Crystal	Space group	Case	Method	Remark	Ionisation energy [eV]	measured
HfTiPt2Se8	C2	sheet, 2 layers	r2SCAN+D3(BJ)	doubtful: the cells may differ in a second way, such as a distortion that only some of them made, so their differences needn't come from the stated change	5.74	-
NaGaO2	I-42d	(110) surface, 3.7 Å film	r2SCAN	-	5.73	-
tetragonal aluminum monoxycarbide(1 1 0) surface	No. 122	9.4 Å thick film	HSE06	-	5.53	-
CaTiF6	-	(001) film, about 8 Å thick, with Br for the outermost F	HSE06	-	8.45	-
NiO2	-	sheet	HSE06	-	9.86	-
alpha-cristobalite silica(1 0 1) surface	No. 92	12.3 Å thick film	HISS	-	10.35	SiO2 (amorphous): ionisation energy 9.4 eV
monoclinic ordered PbSn2S1.5Se1.5(1 1 0) surface	No. 10	3.6 Å thick film	HSEsol	-	4.97	-
orthorhombic BaMg2S3(0 1 0) surface	No. 71	5.2 Å thick film	HSEsol	-	6.05	-
Ge2Si10H3	-	nanosheet, outermost H replaced by Cl	LDA	-	5.73	-
Mo2S2SeTe	Pm	sheet, 2 layers	r2SCAN	doubtful	4.59	-
Hg3ZnSe2Te2	R3m	(11-20) surface, 4.4 Å film	PBEsol	-	5.28	-
tetragonal rubidium silver bismuth chloride(1 0 0) surface	No. 87	7.3 Å thick film	r2SCAN+D3(BJ)-ATM	-	6.56	-